DFT results

gaseous SbF2Br⁻, doublet, anion of: bromodifluoroantimony by ωB97X-D3(BJ) -> Hirshfeld charge on Sb 0.23 e, Hirshfeld q<sub>min</sub>(F) -0.39 e, most positive Hirshfeld charge on a single F atom -0.30 e, Hirshfeld charge on Br -0.54 e, Hirshfeld spin population ρ<sub>spin</sub>(Sb) 0.85, spin population (Hirshfeld) of each fluorine atom 0.05
diamond cubic Si in Fd-3m, Al on Si's site next to Pt on Si's site, charge 0, spin 1/2, about C1 symmetry by DD-PBE0 on HSE06 geometries -> total aluminum spin population 0.02 electrons, total platinum spin population 0.18 electrons, total silicon spin population 0.80 electrons
bare anatase TiO2(001), etch step CH3Cl(g) → CH3 (on 1 O) + Cl (on 1 Ti) (CH3Cl breaking its C-Cl bond), 1.28 nm² cell by rev-vdW-DF2//r²SCAN+rVV10 (remark: not checked against measurements) -> E(TS) − E(adsorbed state) 0.84 eV, TS energy relative to separated reactants 0.33 eV, backward reaction barrier 1.60 eV
sinoite (Si<sub>2</sub>N<sub>2</sub>O), missing N atom (v<sub>N</sub>), charge 0, spin 1/2, about C1 symmetry, nucleus: O with 2 Si at 1.63 to 1.64 Å, 3.88 Å from the atom with the most spin by PBEsol on HSE06 geometries (remark: a lower, rearranged state exists; the state is in doubt) -> ¹⁷O Fermi contact term -28.2 MHz, oxygen-17 anisotropic hyperfine constant b, defined by A∥ = a + 2b -2.21 MHz, eQV_zz/h at the ¹⁷O nucleus -5.28 MHz, Voronoi atomic spin population ρ 0.016 electrons
Hf<sub>0.5</sub>Zr<sub>0.5</sub>O<sub>2</sub>:Ce (Pca2₁, Ce on 6.25% of cation sites), (001) layer under equibiaxial strain of -3%, one Hf<sub>15</sub>Zr<sub>15</sub>Ce<sub>2</sub>O<sub>64</sub> special quasi-random cell, domain-wall-free polarization reversal through the tetragonal phase by r²SCAN+rVV10 -> average displacement of the anions with respect to the cations 0.599 angstrom, Z* of an anion averaged over its travel -2.06 e
capture of a free electron by vapor-phase Si(SH)<sub>4</sub> with dissociation to Si(SH)<sub>3</sub>⁻ + SH by B2GP-PLYP-D3(BJ)//ωB97X-D3(BJ) (remark: not checked against measurements) -> thermochemical threshold at 0 K 1.43 eV
beta-Si3N4 in P63/m, Ti on Si's site by DD-RSH-CAM (remark: this charge state isn't settled) -> nearest-neighbour distance d<sub>NN</sub> of Ti (neighbour: N), charge -2 1.98 angstrom, Ti displacement from the ideal lattice site, charge state -2 0.29 angstrom, nearest-neighbour distance d<sub>NN</sub> of Ti (neighbour: N), charge -3 1.97 angstrom, Ti displacement from the ideal lattice site, charge state -3 0.36 angstrom
SiBr<sub>2</sub>I_ad → SiBr<sub>2</sub>_ad + I_ad on TiSi<sub>2</sub>(021) (C49 phase, Si termination, axes b > c > a) by optB88-vdW//rev-vdW-DF2 (remark: not checked against measurements; the surface itself rearranges; a bond is so stretched that an adsorbate may be little more than its pieces) -> reaction energy E<sub>rxn</sub>, non-interacting separate adsorbates -0.60 eV
F interstitial in 2:2:1 (In:Ga:Zn) amorphous In-Ga-Zn oxide, fluoride site at q = -1, F–In bond lengths 2.13 and 2.14 Å, Fermi level at the CBM, referenced to ½F<sub>2</sub> by r2SCAN (remark: a learned potential made the glass; not checked against measurements; one site in one model) -> E^f (q = -1) -3.25 eV
acid attack by aqueous H<sub>3</sub>O⁺ that hydrolyzes the Si-N bond of the Si oxynitride model cluster Si(OSiH<sub>3</sub>)(NH<sub>2</sub>)<sub>2</sub>-NHSiH<sub>3</sub>, 3 extra explicit H2O, [etchant] = 1 M, associative pathway by r²SCAN-D4/SMD//B3LYP-D4 (remark: this method missed its lab check) -> free energy of the pre-reaction complex with respect to the isolated reactants at 25 °C -10.6 kJ mol⁻¹, free energy of the Si–O bond-forming transition state TS1 relative to the isolated reactants at 25 °C 7.8 kJ mol⁻¹, relative free energy ΔG of the adduct IM1 at 25 °C (separated reactants taken as zero) -16.8 kJ mol⁻¹, relative free energy at 25 °C of the adduct formed as the second intermediate, with the sum of the isolated reactants set to zero -14.9 kJ mol⁻¹, ΔG(separated reactants → adduct IM3) at 25 °C -61.9 kJ mol⁻¹, G<sub>rel</sub> (TS4, Si-O formation, 25 °C, zero at separated reactants) -24.5 kJ mol⁻¹
Si-Sn oxidation reaction of SiH<sub>2</sub>(OH)-SnH<sub>3</sub> (a molecular model of SiGeSn) with aqueous peroxyacetic acid, explicit solvation by 3 extra waters, 1 molar etchant, oxidation in more than one elementary step by PBE0-D3(BJ)/SMD//B3LYP-D4 (remark: this method missed its lab check; the change with temperature is unreliable) -> per-bond log10 TST rate (rate in s⁻¹) for 1 M etchant at T = 80 °C 1.8
gas-phase dissociation LaEtCl2 → LaCl2 + C2H5 by r²SCAN-D4//ωB97X-D3(BJ) (remark: not checked against measurements) -> bond dissociation energy (BDE) at 0 K 2.50 eV
amorphous In-Zn-O with In:Zn = 1:1, In atom (bonded to 5 O; 3.51 Å from the defect) at an O vacancy holding one H (charge +1; as H on metal; the missing O was bonded to 1 In and 3 Zn; nearest metals Zn at 1.7 Å, In at 2.2 Å, Zn at 2.4 Å, Zn at 2.5 Å and In at 3.3 Å) by r2SCAN (remark: not checked against measurements; a learned potential made the glass; without the cell's charged background, about 0.2 eV higher per unit of positive charge; with the core hole its sign may differ) -> initial-state contribution to the In 1s binding energy shift from the average over In atoms in the defect-free film 0.25 eV, initial-state In 1s core-level binding energy shift relative to the same atom in the defect-free structure -0.06 eV
InGaZnO<sub>4</sub> in the amorphous state, Ga atom (bonded to 5 O; 3.29 Å from the defect) at interstitial H (charge +1; as a hydroxyl; nearest metals Zn at 2.2 Å, Zn at 2.4 Å, Zn at 2.7 Å, In at 2.7 Å and In at 2.9 Å) by r2SCAN (remark: not checked against measurements; a learned potential made the glass; without the cell's charged background, about 0.2 eV higher per unit of positive charge; with the core hole its sign may differ) -> initial-state contribution to the Ga 1s binding energy shift from the average over Ga atoms in the defect-free film 0.34 eV, initial-state Ga 1s core-level binding energy shift relative to the same atom in the defect-free structure 0.03 eV
gaseous HfCl(NH2)3, name: triamidochlorohafnium by ωB97M-V//ωB97X-D3(BJ) (remark: the ion is at best metastable) -> Hf 5d AO contribution to the excess-electron MO (optimized anion) 45 %, Hf 6s AO contribution to the excess-electron MO (optimized anion) 32 %, N 2p AO contribution to the excess-electron MO (optimized anion) 6 %, excess-electron orbital weight outside the occupied free-atom shells (relaxed anion) 13 %, root-mean-square radius of the excess electron's orbital at the optimized anion geometry 2.1 angstrom
(001)-oriented ferroelectric BaTiO<sub>3</sub> film (P4mm) sandwiched between short-circuited TiC(001) electrodes, 16 cation planes thick, ending in TiO2 below and BaO above, rock-salt TiC strained to fit the film, abrupt single-domain model, polarized away from the top interface, planes counted from the interface that the polarization points away from by r²SCAN+rVV10 (remark: not checked against measurements; the electrode is strained by up to 8.2%) -> average Bader charge of the cations in cation plane 1 1.50 e, average Bader charge of the cations in cation plane 2 2.27 e, average Bader charge of the cations in cation plane 3 1.56 e, average Bader charge of the cations in cation plane 4 2.28 e, average Bader charge of the cations in cation plane 5 1.56 e, average Bader charge of the cations in cation plane 6 2.28 e
CH3CH2C adsorbed on Al-terminated θ-CuAl2(001) by RPBE//rev-vdW-DF2 (remark: the same calculation in rev-vdW-DF2 missed its lab check) -> formation energy referenced to gas-phase CH<sub>4</sub> and H<sub>2</sub> 2.76 eV
amorphous SiO<sub>2</sub> with 4.1×10¹⁴ OH/cm², reaction O-H* + Hf(MeCp)2Me(OMe) → O-Hf(MeCp)2Me* + MeOH (Hf(MeCp)2Me(OMe) = methoxo(methyl)bis(methylcyclopentadienyl)hafnium) at a full inhibitor layer of (dimethylamino)trimethylsilane (bound by SiMe3(NMe2) + H* → SiC3H9* + C2H7N; 2.8 per nm²), 1.45 nm² supercell, gas pressure 10 Pa by transition-state theory on optB88-vdW//r²SCAN+rVV10 (remark: not checked against measurements; a higher saddle may lie on the way; a spectator ligand has slipped on or left its metal; one patch of a glass that a learned potential made; the slab has a lower form; with estimated vibrations) -> log10 of the site-normalised net rate (s⁻¹) at 150 °C, parallel reactions not considered -31.8, log10 of the site-normalised net rate (s⁻¹) at 250 °C, parallel reactions not considered -26.6, log10 of the site-normalised net rate (s⁻¹) at 350 °C, parallel reactions not considered -23.1
bare NiO(100) with adsorbed AlMe2Cl, coverage 0.73 × 10¹⁴ cm⁻², molecular state by r²SCAN+rVV10 (remark: no Hubbard U) -> maximum change in C–H bond length upon adsorption 0.010 angstrom
a-In–Ga–Zn–O with cation ratio In:Ga:Zn = 3:1:1, O atom (bonded to 2 In and 1 Zn at 1.95 to 2.12 Å), no defects, quench #4 by r²SCAN with semicore states (remark: such values missed their lab check; a learned potential made the glass) -> C_Q (e²qQ/h) of ¹⁷O 5.04 MHz
reaction Ru(EtCp)(dmpd)* → Ru(cyclo[C(CHCH3)CHCHCHCH])(dmpd)* + H* on Ru(0001) precovered with 7.5 NH per nm², 1.59 nm² cell, dmpd: 2,4-dimethylpentadienyl by harmonic transition-state theory on optB88-vdW//rev-vdW-DF2 (remark: the same calculation in rev-vdW-DF2 missed its lab check on clean surfaces' barriers; may be too fast, as any rise to the separated fragments isn't counted) -> log10(k<sub>f</sub>/s⁻¹) at 200 °C 3.4, log10(k<sub>f</sub>/s⁻¹) at 300 °C 5.0, log10(k<sub>f</sub>/s⁻¹) at 400 °C 6.0
the reaction CH2C(O)CHC(CH2)O* + O* → CH2C(O)CHC(CH)O* + OH* on Mo(111) by rev-vdW-DF2 (remark: this method missed its lab check) -> E<sub>TS</sub> − E<sub>IS</sub>, with the reactants adsorbed separately as the initial state 1.37 eV
an O vacancy in amorphous In-Ga oxide (In:Ga = 1:1), 180-atom sample no. 5 by HSE06 (relaxed in HSE06) (remark: a learned potential made the glass; not checked against measurements) -> percolation barrier for migration, referenced to the deepest site, charge +2 0.89 eV
thermal-mode ALD Ir on Ir(211) (precursor: Ir(CH<sub>2</sub>CHCH<sub>2</sub>)<sub>3</sub>, co-reactant: CH<sub>3</sub>OH), doses: 10 Pa for 2 s then 100 Pa for 10 s, with 5 s purges by a mean-field microkinetic model on r²SCAN+rVV10//rev-vdW-DF2 (worse than guessing on published processes) (remark: this model missed its lab check; every site acts as a step edge in the model; the precursor already loosens a ligand as it lands; the model has no sink for the precursor's carbon, so any that stays limits growth; unlimited, CVD-like growth from an endless supply of gas, with solid C favoured; may be a numerical spike) -> net per-cycle Ir growth at 300 °C 0.75 atoms/nm²